{"formula": "gas-phase dissociation MoCp2(NH2) → MoCp(NH2) + Cp", "xc": "ωB97M-V//ωB97X-D3(BJ)", "remark": "not checked against measurements", "bond dissociation energy at 0 K [eV]": 3.52}
{"formula": "3-atom Pt nanocluster on the CH3-capped Si(111) surface, one CH3 per top Si atom", "case": "lowest form found, unreacted with the surface", "xc": "rev-vdW-DF2", "remark": "the same calculation in r2SCAN+rVV10 missed its lab check; may include a change of the surface itself; includes a reaction with the surface; rests on an intact structure that is metastable against reacting with the surface", "binding energy per atom against isolated adatoms (positive if bound) [eV]": -0.78, "energy to detach one atom as an isolated adatom [eV]": 0.96}